With r²SCAN, we obtain for LaPd4Ga (space group Cmmm) a B_0 of 134 GPa. Calculations on Ti6CSb (space group R-3) with MACE-MPA-0 (machine-learned potential) yield a B_0 of 127 GPa. Calculations on Nb3Ir2PdZnIn2 (space group Amm2) with MACE-MPA-0 (machine-learned potential) yield a B_0 of 167 GPa. With r²SCAN, we obtain for La2Ir3CuZn4 (space group P-4m2) a B_0 of 120 GPa. With r²SCAN, we obtain for BaAlTe2F (space group P4/mmm) (constrained to the BaScTe2F lattice) a B_0 of 35 GPa. With LDA, we obtain for Li2CdSn (space group Fm-3m) a B_0 of 50 GPa. With PET-OMat-S (machine-learned potential), we obtain for CaCoPdGe2 (space group I-4m2) a B_0 of 83 GPa. With PET-OMat-S (machine-learned potential), we obtain for Ba5Sn (space group P4/mmm) a B_0 of 10 GPa. With MACE-MPA-0 (machine-learned potential), we obtain for CsAgO2 (space group Pmmm) a B_0 of 37 GPa. With r²SCAN, we obtain for SbInO3 (space group Pnma) a B_0 of 124 GPa. Calculations on HfFeSi (space group P4/nmm) with HISS yield a B_0 of 159 GPa. Calculations on Pd5PtC2 (space group C2) with MACE-MPA-0 (machine-learned potential) yield a B_0 of 148 GPa.